ZrBa3S5(110) surface [I4/mcm, #140], top layer a half-occupied layer of Ba2S2, then BaS2; r2SCAN+rVV10; mean tensile surface stress (τ_11 + τ_22)/2: -0.1 N/m
Ag2SrBaP2(10-11) surface [P-3m1, #164], top layer a half-occupied layer of Sr, then Ag; r2SCAN+rVV10; mean tensile surface stress (τ_11 + τ_22)/2: 0.1 N/m
CuLa3O2S3(101) surface [Pnma, #62], top layer S, then La and S; r2SCAN meta-GGA; mean tensile surface stress (τ_11 + τ_22)/2: -0.2 N/m
FeSi (iron monosilicide) [Pm-3m, #221], (110) surface, top layer FeSi, then FeSi; r2SCAN meta-GGA; mean tensile surface stress (τ_11 + τ_22)/2: 4.8 N/m
Y5Sb3(0001) surface [P6_3/mcm, #193], top layer a half-occupied layer of Y, then Y3Sb3; r2SCAN+rVV10; mean tensile surface stress (τ_11 + τ_22)/2: 1.1 N/m
ZnZr2(001) surface [I4/mmm, #139], top layer Zr, then Zn; r2SCAN meta-GGA; mean tensile surface stress (τ_11 + τ_22)/2: 2.4 N/m
GaAlS3 [Cc], (010) surface, ending in GaAlS3 over GaAlS3; r2SCAN meta-GGA; mean tensile surface stress (τ_11 + τ_22)/2: -0.2 N/m
LiHSeO3 [P212121], (102) surface, ending in LiHO2 over O; r2SCAN meta-GGA; mean tensile surface stress (τ_11 + τ_22)/2: 0.0 N/m
AuLaSrTe2S(130) surface [Cmcm, #63], top layer Au, then S; r2SCAN+rVV10; mean tensile surface stress (τ_11 + τ_22)/2: 0.3 N/m
Al9Ni2Sr(20-21) surface [P6/mmm, #191], top layer NiAl, then 2 Al; r2SCAN meta-GGA; mean tensile surface stress (τ_11 + τ_22)/2: 2.0 N/m
FeHfSi(001) surface [Pnma, #62], top layer Hf, then Si; r2SCAN meta-GGA; mean tensile surface stress (τ_11 + τ_22)/2: 3.2 N/m
V3Mo3Sb2 [R32], (01-12) surface, ending in Sb over VMo; r2SCAN meta-GGA; mean tensile surface stress (τ_11 + τ_22)/2: 4.2 N/m
IrInBa4O8(111) surface [Cmmm, #65], top layer O, then 2 Ba; r2SCAN meta-GGA; mean tensile surface stress (τ_11 + τ_22)/2: 0.4 N/m
hcp Ho [P63/mmc], (0001) surface, ending in Ho over Ho; r2SCAN meta-GGA; mean tensile surface stress (τ_11 + τ_22)/2: 0.9 N/m
Pt2CaO4(110) surface [P4_2/mmc, #131], top layer a half-occupied layer of CaO2, then Pt and 2 O; r2SCAN meta-GGA; mean tensile surface stress (τ_11 + τ_22)/2: 0.8 N/m
La6P5F(10-1) surface [C2/m, #12], top layer La6P5F, then La6P5F; r2SCAN+rVV10; mean tensile surface stress (τ_11 + τ_22)/2: 0.7 N/m
Ag3In2P3O12(010) surface [C2/c, #15], top layer a half-occupied layer of Ag4O4, then 2 O; r2SCAN meta-GGA; mean tensile surface stress (τ_11 + τ_22)/2: 0.8 N/m
Ag2HgSiS4 [I-42m], (001) surface, ending in half a plane of Ag over 2 S; r2SCAN meta-GGA; mean tensile surface stress (τ_11 + τ_22)/2: -0.1 N/m
Au2PtBa8(001) surface [C2/m, #12], top layer Au, then 4 Ba; r2SCAN meta-GGA; mean tensile surface stress (τ_11 + τ_22)/2: -0.7 N/m
Tl2Te3 [C2/c], (100) surface, ending in half a plane of Te over Tl; r2SCAN+rVV10; mean tensile surface stress (τ_11 + τ_22)/2: 0.3 N/m
Er2Mg2Ru [I4/mmm], (001) surface, ending in Mg over Er; r2SCAN meta-GGA; mean tensile surface stress (τ_11 + τ_22)/2: 1.0 N/m
Nb3MgO8(010) surface [Cm, #8], top layer Nb3MgO8, then Nb3MgO8; r2SCAN meta-GGA; mean tensile surface stress (τ_11 + τ_22)/2: 2.1 N/m
Al4CoMn3(104) surface [P4/mmm, #123], top layer Al4CoMn3, then Al4CoMn3; r2SCAN meta-GGA; mean tensile surface stress (τ_11 + τ_22)/2: 0.8 N/m
Ta2P(010) surface [Pnnm, #58], top layer Ta, then TaP; r2SCAN meta-GGA; mean tensile surface stress (τ_11 + τ_22)/2: 2.1 N/m